DFT results

Formula  Space group  System  Theory  Remark  Result
Mo2CoPt  I4/mmm  -  DFT (PBEsol)  -  average volume per atom 13.7 A^3/atom
PbAt2  -  sheet, two layers, parallel, At over Pb  SCAN+rVV10  -  valence band maximum below the vacuum level 5.97 eV
LaScW2Fe2  Pmna  2 + 2 superlattice  PBEsol+DMFT  -  maximum PM-phase persistent d-shell moment 0.545 Bohr magnetons; largest instantaneous d-shell moment m_inst 1.898 Bohr magnetons; quasi-particle mass in units of the bare band mass 1.479
AgCdInS3  Cm  -  HSE06 hybrid DFT  -  E_f -0.60 eV per atom
TiSnS4  C2/m  -  rev-vdW-DF2  -  DOS near EF (about ±0.4 eV) 0.256 states/eV per atom
HfGa2  P6/mmm  -  r2SCAN meta-GGA  -  E_f -0.38 eV per atom
ordered ZrTe0.5Se0.5  Pmc21  -  r2SCAN meta-GGA  -  average volume per atom 22.9 A^3/atom
CoNi4Ir7  Cmmm  -  BEEF-vdW  -  DOS near EF (about ±0.4 eV) 1.371 states/eV per atom
Ru3Co2Cu  P3m1  -  DFT (PBEsol)  -  E_f 0.14 eV per atom
ordered Ba0.5Sr0.5NiS3  P-6m2  1 + 1 superlattice  DFT (PBEsol)  -  ω_max(Γ) of the simulation cell 359.9 cm⁻¹
Ta3Al  Cmcm  -  r2SCAN meta-GGA  -  DOS near EF (about ±0.4 eV) 0.531 states/eV per atom
VPdIr2Pt2  Cm  2 + 2 superlattice  HSE06 hybrid DFT  -  theoretical band gap Eg 0.00 eV
NbAsP  Cm  -  HISS  -  average volume per atom 16.6 A^3/atom
Ca2In2S5  -  free-standing 2D crystal, two layers, parallel, S over In  GW (G0W0 from r2SCAN)  -  theoretical Eg^dir 2.354 eV
YZrCoNiAl  Pmm2  2 + 2 superlattice  r2SCAN meta-GGA  -  E_f -0.40 eV per atom
ordered CaHf0.5Ti0.5Sb2  P2/m  1 + 1 superlattice  r2SCAN meta-GGA  -  E_f -0.84 eV per atom
Zr2HfTiSi4  P21  2 + 2 superlattice  DFT (PBEsol)  -  DOS near EF (about ±0.4 eV) 0.335 states/eV per atom
Ta2Zn3Pt3  Pmm2  1 + 1 superlattice  DFT (PBEsol)  -  average volume per atom 15.1 A^3/atom
ScInSe2  R3m  -  DFT (PBEsol)  -  DOS near EF (about ±0.4 eV) 0.148 states/eV per atom
WRu2In  Fm-3m  -  r2SCAN+rVV10  doubtful: it includes the strain energy of another functional's geometry  E_f 0.09 eV per atom
LiSmTeSe  R3m  1 + 1 superlattice  PET-OMat-S (machine-learned potential)  -  E_f -1.49 eV per atom
Ti2PSe2  -  free-standing 2D crystal, two layers, parallel, Se over Ti  DFT-LDA  doubtful  work function 5.58 eV
NbSe2 (niobium(IV) selenide)  R3m  -  r2SCAN+D3(BJ)  -  DOS near EF (about ±0.4 eV) 0.602 states/eV per atom
LaIr2AsSi  I4mm  -  r2SCAN+rVV10  -  spectral reflectance at 589 nm 46.52 %; refractive index n (λ = 589 nm) 3.066; imaginary refractive index (589 nm) 2.530; refractive index n (λ = 193 nm) 2.142; imaginary refractive index (193 nm) 2.092
Li4Ag  I4/m  -  PET-MAD-S 1.6 (machine-learned potential)  -  average volume per atom 17.2 A^3/atom
Ti2TaMoCu2  P4mm  1 + 1 superlattice  SevenNet-l3i5 (machine-learned potential)  -  E_f -0.18 eV per atom
Zr2Mn2Co2SnPb  Pmn21  2 + 2 superlattice  r2SCAN meta-GGA  doubtful: the cells may be in different spin or electronic states, so their differences needn't come from the stated change  D_calc 9.045 g/cm³; average nearest-neighbour interatomic distance 2.742 Å; avg. distance from Sn to its 8 NNs 2.766 Å
TaPt2  Cmcm  -  RPA@r2SCAN  -  E_f -0.79 eV per atom
ordered Hf0.5Ti0.5Ag  P21/m  4 + 4 superlattice  DFT-LDA  -  DOS near EF (about ±0.4 eV) 0.600 states/eV per atom
Cu3FeS4  P-43m  -  r2SCAN meta-GGA  -  E_f -0.39 eV per atom
ordered Si0.5Ge0.5  P21  2 + 2 superlattice  DFT-LDA  -  average volume per atom 18.9 A^3/atom
ordered Mo3Mg0.5Cd0.5  P-4m2  2 + 2 superlattice  PET-OMat-S (machine-learned potential)  -  E_f 0.36 eV per atom